First-principles data

## a free-standing (0001) film of 8 cation layers cut from α (corundum, R-3c) Al2O3, indexed on a 4.8 × 4.8 × 13.0 Å cell, at +2% biaxial strain, bare
r2SCAN+rVV10 results
remark: not checked against measurements
in-plane stress along the 4.84 Å cell edge in the bulk crystal at the same strain (tensile positive): 11.48 GPa
bulk in-plane stress normal to the 4.84 Å cell axis at the film's strain (negative if compressive): 11.48 GPa
absolute in-plane shear stress of the equally strained bulk along the 4.84 Å lattice vector: 0.00 GPa
surface stress σs parallel to the 4.84 Å side of the cell (+ tensile, − compressive): -4.31 N/m
surface stress ⊥ 4.84 Å cell edge (+ tensile, − compressive): -4.31 N/m
magnitude of the surface shear stress along the 4.84 Å cell edge: 0.00 N/m